With DD-RSH-CAM, we obtain for As in an interstitial position in MgZn₇Se₈ (F-43m, cubic) (alloy with an ordered atomic arrangement) a r_min(As–Zn), charge state q = +1 of 2.35 Å, a r_min(As–Se), charge state q = 0 of 2.31 Å and a r_min(As–Se), charge state q = -1 of 2.35 Å.